orthorhombic HgCdMgSe3 in No. 44 / rMGGAC / harmonic average of the effective mass of holes over crystal directions 0.401 m0
orthorhombic SnLi2K2Te4 in No. 42 / DFT-LDA / harmonic average of the effective mass of holes over crystal directions 0.656 m0
monoclinic gallium orthovanadate in No. 12 / r2SCAN meta-GGA (remark: doubtful: two programs disagree under PBEsol) / harmonic average of the effective mass of holes over crystal directions 2.029 m0
ZnCd3Se2Te2 in Cmm2 / GGA-PBEsol / harmonic average of the effective mass of holes over crystal directions 0.146 m0 / G_VRH 16.66 GPa / E_Hill 44.85 GPa / ν_VRH 0.346 / longitudinal wave velocity of the polycrystalline aggregate 3.507 km/s